First-principles data

MnBaP [P4/nmm, tetragonal]
functional: HSE06
remark: doubtful: it relaxed to a cell whose proportions differ from the given one's by over 8%
calculated VBM–CBM gap: 0.0 eV

ZnGaLa [C2/m, monoclinic]
functional: SG4
calculated VBM–CBM gap: 0.0 eV